crystal & method & result \\
\hline
orthorhombic BaZnF₄(010) deposited on cubic PbSe(100) & r²SCAN+rVV10 with HSE06 band edges & valence band offset Ev(BaZnF₄) − Ev(PbSe) -4.91 eV; conduction band offset Ec(BaZnF₄) − Ec(PbSe) 1.95 eV \\
monoclinic Mg₃P₂O₈(011) deposited on t-ZrO₂(100) & r²SCAN+rVV10 with HSE06 band edges & valence band offset Ev(Mg₃P₂O₈) − Ev(ZrO₂) -0.322 eV; conduction band offset Ec(Mg₃P₂O₈) − Ec(ZrO₂) 1.23 eV \\
R-3m Bi2Te2Se(0001) on P63/mmc MoSe2(0001) & r²SCAN+rVV10 with HSE06 band edges & valence band offset Ev(Bi₂Te₂Se) − Ev(MoSe₂) -0.0763 eV; conduction band offset Ec(Bi₂Te₂Se) − Ec(MoSe₂) -1.18 eV \\
Immm LiC(101) on P42/mnm SnO2(100) & r²SCAN+rVV10 with HSE06 band edges & valence band offset Ev(LiC) − Ev(SnO₂) 0.536 eV; conduction band offset Ec(LiC) − Ec(SnO₂) 2.33 eV \\
cubic SrF₂(110) deposited on triclinic HfZrO₄(101) [baddeleyite (-101)] & r²SCAN+rVV10 with HSE06 band edges & valence band offset Ev(SrF₂) − Ev(HfZrO₄) -3.12 eV; conduction band offset Ec(SrF₂) − Ec(HfZrO₄) 0.585 eV \\
trigonal Ag₂BaS₂(0001) deposited on monoclinic TaON(100) & r²SCAN+rVV10 with HSE06 band edges & valence band offset Ev(Ag₂BaS₂) − Ev(TaON) 2.12 eV; conduction band offset Ec(Ag₂BaS₂) − Ec(TaON) 1.03 eV \\
C2/m Zn2V2O7(021) on P-3m1 SnS2(0001) & r²SCAN+rVV10 with HSE06 band edges & valence band offset Ev(Zn₂V₂O₇) − Ev(SnS₂) -1.41 eV; conduction band offset Ec(Zn₂V₂O₇) − Ec(SnS₂) -0.243 eV \\
Pnnm OsAs2(010) on I-42d CuInS2(101), fit 2 & r²SCAN+rVV10 with HSE06 band edges & valence band offset Ev(OsAs₂) − Ev(CuInS₂) -0.170 eV; conduction band offset Ec(OsAs₂) − Ec(CuInS₂) -0.104 eV \\